Calculated properties

At the PBE level, geversite (platinum diantimonide) shows a density of states within about 0.4 eV of the Fermi level of 0.205 states/eV per atom. At the revTPSS level, CSi5 (P-6m2) shows a density of states within about 0.4 eV of the Fermi level of 0.131 states/eV per atom. According to rVV10, GeBi2Ga2Te7 (P-3m1) (on the lattice of GeBi2Sb2Te7) has a density of states within about 0.4 eV of the Fermi level of 0.388 states/eV per atom, an elastic constant C11 of 16.90 GPa, an elastic constant C12 of 45.40 GPa, an elastic constant C13 of 11.09 GPa, an elastic constant C33 of 17.39 GPa and an elastic constant C44 of 2.09 GPa. According to RPBE, niobium tungsten sulfide (NbW3S8) (P-6m2) (+1% strain applied along the [0001] axis) has a density of states within about 0.4 eV of the Fermi level of 0.188 states/eV per atom.